DFT results

Task: estimate the r²SCAN+rVV10 result for Ti10CuGa2Sb5 in Cm (element: Sb).
Answer: field gradient Vzz at Sb 7.59 10²¹ V/m², asymmetry η of the gradient at Sb 0.86, quadrupole coupling of ¹²¹Sb 99.6 MHz and frequency of ¹²¹Sb's highest NQR line 27.5 MHz

Task: estimate the r²SCAN+rVV10 with spin-orbit coupling result for LaYSb2Te2 in P4mm (element: Sb).
Answer: field gradient Vzz at Sb -43.43 10²¹ V/m², asymmetry η of the gradient at Sb 0.01, quadrupole coupling of ¹²¹Sb 570.3 MHz and frequency of ¹²¹Sb's highest NQR line 171.1 MHz